orthorhombic Al₃PAs₂ (space group Imm2), at 4 GPa / DFT-LDA / calculated energy band gap 1.21 eV